monoclinic Rh6PdCu in C2/m (ε_biax = +0.75% in the (001) plane) was studied in HISS, where its D(E) averaged from about 0.4 eV below to about 0.4 eV above EF equals 0.783 states/eV per atom.
Within PBEsol, monoclinic Bi3RuTi2O9 in C2/m is found to have a D(E) averaged from about 0.4 eV below to about 0.4 eV above EF of 0.351 states/eV per atom.
trigonal Sc2GeTe in P3m1 (P3m1-ordered, unlike-pair fraction 38%) was studied in LDA, where its D(E) averaged from about 0.4 eV below to about 0.4 eV above EF equals 0.451 states/eV per atom.
TiMo3SSe7 in Cm (at 2 GPa) was studied in rev-vdW-DF2, where its D(E) averaged from about 0.4 eV below to about 0.4 eV above EF equals 0.365 states/eV per atom.
trigonal Ir5Al7 in P3m1 was studied in AM05, where its D(E) averaged from about 0.4 eV below to about 0.4 eV above EF equals 0.514 states/eV per atom.
Within r²SCAN, orthorhombic Zr2MnRh in Cmmm is found to have a D(E) averaged from about 0.4 eV below to about 0.4 eV above EF of 0.443 states/eV per atom and an energy relative to the P4/mmm ordering with 33% unlike pairs of 24.84 meV/atom.
Within PBEsol, Mg3Y2CuAu in C2 (C2 order) is found to have a D(E) averaged from about 0.4 eV below to about 0.4 eV above EF of 0.627 states/eV per atom and a ΔE relative to the Amm2 configuration of 4.482 meV/atom.
Within MS2, rhombohedral Cr3Mo3Si2 in R-3 (under an applied pressure of 7.5 GPa) is found to have a D(E) averaged from about 0.4 eV below to about 0.4 eV above EF of 0.576 states/eV per atom.